At the VASP (PBEsol with hybrid band edges) level, germanium grown at 900 °C with gallium and tin doping concentrations of 10^20.22 and 10^20.3 cm⁻³ (remark: in holes, at the solubility limit) shows a log10 of the doping limit per cm³ of 20.67.

At the VASP (PBEsol with hybrid band edges) level, GaSb grown in a hydrogen ambient (10^−1 bar, 700 °C, anion share 1) with Zn at a doping level of 10^20.37 cm⁻³ and given a post-growth anneal at 400 °C (remark: in holes, at the solubility limit) shows a log10 of the doping limit per cm³ of 20.49.

At the HSE (33% exact exchange) defect energies in mass action level, SnSe, doped with 10^17.5 cm⁻³ Na, grown at 480 °C with anion share 1 (remark: in holes, at the solubility limit) shows a log10 of the doping limit per cm³ of 19.56.

At the HSE (33% exact exchange) defect energies in mass action level, SnS grown in a hydrogen ambient (10^−4 bar, 350 °C, anion share 1) with Na at a doping level of 10^18.1 cm⁻³ and given a post-growth anneal at 350 °C (remark: hydrogen from H2 or its compound with the anion, whichever gives it the lower chemical potential; in holes, at the solubility limit) shows a log10 of the doping limit per cm³ of 19.25.

According to VASP (PBEsol with hybrid band edges), Si_(1−x)Ge_x (x = 20%) co-doped with 10^19.15 cm⁻³ Ga and 10^19.1 cm⁻³ As and grown at 700 °C (remark: in holes, at the solubility limit) has a log10 of the doping limit per cm³ of 19.27.

According to our DFT code (r2SCAN), WS2 grown in a hydrogen ambient (10^−3.5 bar, 800 °C, anion share 0.7) with Ta at a doping level of 10^19.25 cm⁻³ and given a post-growth anneal at 425 °C (remark: hydrogen from H2 or its compound with the anion, whichever gives it the lower chemical potential; in holes, at the solubility limit) has a log10 of the doping limit per cm³ of 20.61.

According to HSE06 defect energies with mass action, MoSe2:Nb (N_Nb = 10^20.7 cm⁻³, T_growth = 1100 °C, anion share = 0.7) (remark: in holes, at the solubility limit) has a log10 of the doping limit per cm³ of 20.94.

At the VASP (PBEsol with hybrid band edges) level, Ge:Al ([Al] = 10^19.8 cm⁻³) grown at 900 °C (remark: in holes, at the solubility limit) shows a log10 of the doping limit per cm³ of 20.46.

At the VASP (PBEsol) level, GaSe, doped with 10^18.25 cm⁻³ P, grown at 650 °C with anion share 1 (remark: in holes, at the solubility limit) shows a log10 of the doping limit per cm³ of 17.28.

At the VASP (PBEsol with hybrid band edges) level, Si:Ga ([Ga] = 10^20.2 cm⁻³) grown at 650 °C (remark: in holes, at the solubility limit) shows a log10 of the doping limit per cm³ of 18.63.

According to VASP (PBEsol), Ge:Ga ([Ga] = 10^19.8 cm⁻³) grown at 900 °C (remark: in holes, at the solubility limit) has a log10 of the doping limit per cm³ of 20.96.

According to VASP (PBEsol with hybrid band edges), ZnTe:As (N_As = 10^17.4 cm⁻³, T_growth = 920 °C, anion share = 0.38) (remark: in holes, at the solubility limit) has a log10 of the doping limit per cm³ of 19.26.

According to our DFT code (r2SCAN), Al-doped 4H-SiC (10^18.4 cm⁻³) grown at 2150 °C with an anion share of 1 (remark: in holes, at the solubility limit) has a log10 of the doping limit per cm³ of 20.61.

According to our DFT code (r2SCAN), WS2 with 25% WSe2, doped with 10^20.5 cm⁻³ Ta, grown at 1100 °C with anion share 0.6 and 10^−3 bar of hydrogen, annealed at 775 °C (remark: hydrogen from H2 or its compound with the anion, whichever gives it the lower chemical potential; in holes, at the solubility limit) has a log10 of the doping limit per cm³ of 20.88.

At the DFT code (r2SCAN) level, ZnTe:P (N_P = 10^19.1 cm⁻³, T_growth = 1000 °C, anion share = 0.27) (remark: in holes, at the solubility limit) shows a log10 of the doping limit per cm³ of 20.39.

According to HSE06 defect energies in mass action, Ga-doped 4H-SiC (10^20.65 cm⁻³) grown at 2200 °C with an anion share of 1 (remark: in holes, at the solubility limit) has a log10 of the doping limit per cm³ of 17.57.

At the DFT code (r2SCAN) level, ZnTe, doped with 10^19.4 cm⁻³ Na, grown at 300 °C with anion share 0.31 (remark: in holes, at the solubility limit) shows a log10 of the doping limit per cm³ of 14.75.

At the VASP (PBEsol with hybrid band edges) level, GaAs grown in a hydrogen ambient (10^−1 bar, 550 °C, anion share 0.52) with Be at a doping level of 10^19.25 cm⁻³ and given a post-growth anneal at 550 °C (remark: in holes, at the solubility limit) shows a log10 of the doping limit per cm³ of 19.44.

At the DFT code (r2SCAN) level, Si, doped with 10^17.3 cm⁻³ Be and 10^16 cm⁻³ P, grown at 1100 °C with 10^−4 bar of hydrogen, annealed at 600 °C (remark: in holes, at the solubility limit) shows a log10 of the doping limit per cm³ of 16.86.

At the HSE (33% exact exchange) defect energies in mass action level, ZnSe:Li (N_Li = 10^19 cm⁻³, T_growth = 1000 °C, anion share = 1) (remark: in holes, at the solubility limit) shows a log10 of the doping limit per cm³ of 18.57.

At the VASP (PBEsol with hybrid band edges) level, Al/Ge co-doped 4H-SiC (N_Al = 10^20.7 cm⁻³, N_Ge = 10^19.8 cm⁻³, T_growth = 2075 °C, anion share = 0.9) (remark: in holes, at the solubility limit) shows a log10 of the doping limit per cm³ of 17.83.

At the VASP (PBEsol with hybrid band edges) level, GaSb grown in a hydrogen ambient (10^−3 bar, 625 °C, anion share 1) with Be at a doping level of 10^18.85 cm⁻³ and given a post-growth anneal at 500 °C (remark: in holes, at the solubility limit) shows a log10 of the doping limit per cm³ of 20.03.

At the HSE (33% exact exchange) defect energies in mass action level, GaAs with 25% AlAs, doped with 10^18.6 cm⁻³ Be and 10^17.55 cm⁻³ Te, grown at 400 °C with anion share 1 and 10^−1 bar of hydrogen, annealed at 400 °C (remark: in holes, at the solubility limit) shows a log10 of the doping limit per cm³ of 16.23.

At the DFT code (r2SCAN) level, CdTe:As (N_As = 10^17.2 cm⁻³, T_growth = 1000 °C, anion share = 0.25) (remark: in holes, at the solubility limit) shows a log10 of the doping limit per cm³ of 20.02.

According to VASP (PBEsol), GaAs:Cd (N_Cd = 10^20 cm⁻³, T_growth = 400 °C, anion share = 0.65) (remark: in holes, at the solubility limit) has a log10 of the doping limit per cm³ of 18.74.

At the VASP (PBEsol with hybrid band edges) level, GaSb:Cd (N_Cd = 10^19 cm⁻³, T_growth = 400 °C, anion share = 0.5) (remark: in holes, at the solubility limit) shows a log10 of the doping limit per cm³ of 19.14.

According to HSE (33% exact exchange) defect energies in mass action, SnS–SnSe alloy (50% SnSe) doped with Na to 10^18.9 cm⁻³ and grown at 450 °C at anion share 1 (remark: in holes, at the solubility limit) has a log10 of the doping limit per cm³ of 19.54.

According to VASP (PBEsol with hybrid band edges), silicon containing 10^16.9 Zn atoms/cm³ and 10^16 P atoms/cm³, heat-treated at 675 °C following growth in a 10^−2 bar hydrogen ambient at 1100 °C (remark: in holes, at the solubility limit) has a log10 of the doping limit per cm³ of 16.45.

According to our DFT code (r2SCAN), Al-doped 4H-SiC (10^18.4 cm⁻³) grown at 1625 °C with an anion share of 0.9 (remark: in holes, at the solubility limit) has a log10 of the doping limit per cm³ of 19.53.

At the VASP (PBEsol with hybrid band edges) level, MoTe2:Sb (N_Sb = 10^20.1 cm⁻³, T_growth = 800 °C, anion share = 0) (remark: in holes, at the solubility limit) shows a log10 of the doping limit per cm³ of 18.19.